First-principles data

α-cristobalite SiO2(101) with 4.9 single silanols per nm², reaction O-BF2* + H2O → O-BF(OH)* + HF (co-reactant's ligand exchange; following O-H* + BF3 → O-BF2* + HF; the grafted B is bonded to one O of the surface), 1.63 nm² cell | r2SCAN+rVV10 | top of the slab's occupied states referenced to vacuum after the step once any gaseous product has left: -7.93 eV | energy of the slab's lowest unoccupied state relative to the vacuum level after reaction and removal of any gas-phase product: -1.33 eV | difference in surface-normal dipole per cell, reacted surface without any gaseous product minus the step's starting surface (positive towards the vacuum): 0.35 e Å
Ge(111) with a monolayer of H (one on each outermost Ge atom), etch step (*Ge)SiI3 + H(g) → *Ge• + SiHI3(g) (H• breaking the last Si-Ge back bond, from the Si side), A$_{cell}$ = 1.25 nm² | r2SCAN+rVV10 (remark: its k-points omit Γ, so the gap may be too wide) | pre-reaction highest occupied energy level of the slab with respect to vacuum: -4.91 eV | lowest unoccupied level of the slab relative to the vacuum level before reaction: -3.42 eV | position of the slab's highest occupied electronic level after the step and loss of any gaseous product (vacuum level set to zero): -4.71 eV
(10$\bar{1}$0) face of AlN with no preadsorbed species, etch step *AlCl + HCl(g) → *AlCl-Cl + H (on 1 N), where Cl is shared with Al (HCl splitting its H-Cl bond; once the site has reacted with 1 HCl), A$_{cell}$ = 0.93 nm² | r2SCAN+rVV10 | pre-reaction highest occupied energy level of the slab with respect to vacuum: -6.24 eV | lowest unoccupied level of the slab relative to the vacuum level before reaction: -3.24 eV
(0001) surface of α-Al$_2$O$_3$, hydroxylated with 15.3 bridging OH per nm², reaction O-H* + LaCp3 → O-La(C5H5)2* + CpH (first ligand exchange), A$_{cell}$ = 1.37 nm² | r2SCAN+rVV10 | vacuum-aligned highest occupied eigenvalue of the initial slab: -5.57 eV | slab LUMO energy relative to vacuum before the reaction step: -0.60 eV | change in the supercell dipole moment along the outward surface normal from the pre-reaction surface to the TS: -0.80 e Å
H-passivated Si(111) with a single H on every outermost Si atom, reaction Si-H* + SiH(NMe2)3 → Si-SiH(NMe2)2* + HNMe2 (ligand exchange on a hydrogen-ended surface), A$_{cell}$ = 1.15 nm² | r2SCAN+rVV10 (remark: its k-points omit Γ, so the gap may be too wide) | vacuum-aligned highest occupied eigenvalue of the initial slab: -5.05 eV | slab LUMO energy relative to vacuum before the reaction step: -3.62 eV | top of the slab's occupied states referenced to vacuum after the step once any gaseous product has left: -4.52 eV | energy of the slab's lowest unoccupied state relative to the vacuum level after reaction and removal of any gas-phase product: -3.09 eV
NH$_2$/NH-terminated a-Si$_3$N$_4$ (4.3 NH$_2$ nm⁻², 4.3 NH nm⁻²), etch step (*N)2(*NH)Si(NH2) + HCl(g) → (*N)(*NH)SiCl(NH2) + *NH (HCl breaking the Si-N back bond (to *N)), Si site with initial Si-N bond lengths of 1.71, 1.71, 1.81 and 1.85 Å, cleavage of the 1.85 Å bond, 1.16 nm² surface cell | r2SCAN+rVV10 (remark: one patch of a glass that a learned potential made; one site of one small amorphous model; the surface is metastable, as it has a lower form) | pre-reaction highest occupied energy level of the slab with respect to vacuum: -4.52 eV | lowest unoccupied level of the slab relative to the vacuum level before reaction: -0.78 eV